[r2SCAN+D3(BJ)-ATM] Ir₂ThGe₂ [P4/nmm] (remark: doubtful: it includes the strain energy of another functional's geometry): formation energy = -0.90 eV/atom
[PBEsol] ErLiS₂ [R-3m] (remark: doubtful: the run may have ended in a false, metastable or unconverged electronic or spin state): formation energy = -1.71 eV/atom
[PBEsol] WMo₃Si₄Ge₄ [Immm]: formation energy = -0.35 eV/atom
[MACE-MPA-0+D3(BJ) (machine-learned potential)] Li4Sn2SO5 [Cm]: formation energy = -1.78 eV/atom
[PET-MAD-S 1.6 (machine-learned potential)] W₅NbCN₅ [Pm]: formation energy = -0.38 eV/atom
[HSE06] In₃AlRh₂Ir₂Fe₄Hf₄ [Fmm2]: formation energy = -0.43 eV/atom
[optB88-vdW] TiZr₂S₄Se₂ [Cm] (remark: doubtful: it includes the strain energy of another functional's geometry): formation energy = -1.62 eV/atom
[PBEsol] CoRh₃Ru₃ [R3m]: formation energy = 0.07 eV/atom
[PET-OMat-S (machine-learned potential)] ordered Ta₀.₇₅Nb₀.₂₅Mo [Im-3m]: formation energy = -0.16 eV/atom
[r²SCAN] CaPuO4 [R-3m] (remark: doubtful: it includes the strain energy of another functional's geometry): formation energy = -3.05 eV/atom
[rev-vdW-DF2] GaAlIn₂O₆ [Cm]: formation energy = -2.09 eV/atom
[HSE06] Sn₂GaPd₉ [P4/mmm]: formation energy = -0.65 eV/atom
[MACE-MPA-0 (machine-learned potential)] AlNi₂Nb [P4/mmm]: formation energy = -0.45 eV/atom
[PBEsol] ZnCu₃Pt [C2/m]: formation energy = -0.18 eV/atom
[r²SCAN] Co6HfGe4 [P-6m2]: formation energy = -0.17 eV/atom
[r2SCAN+D3(BJ)] GaInSSe [Cm]: formation energy = -0.67 eV/atom
[PBEsol] PbBa₇Si₄O₁₆ [Pm]: formation energy = -2.93 eV/atom
[SevenNet-l3i5 (machine-learned potential)] GaAgMg₂SeS₃ [Cm]: formation energy = -0.93 eV/atom
[r²SCAN] Ti3RuPd4 [P4/mmm]: formation energy = -0.68 eV/atom
[SG4] SnP₂ [Pa-3] (remark: doubtful: it includes the strain energy of another functional's geometry): formation energy = -0.05 eV/atom
[r2SCAN+rVV10] Ga2Al3O8 [C2/m]: formation energy = -2.67 eV/atom
[PBEsol] Zr₄C₃O [Cmmm]: formation energy = -1.46 eV/atom
[TM] Sc₄GeAs₂Se [P2/m] (remark: doubtful: it includes the strain energy of another functional's geometry): formation energy = -1.37 eV/atom
[MACE-MPA-0 (machine-learned potential)] BiY₆Sb₂O₆ [Fmmm]: formation energy = -2.78 eV/atom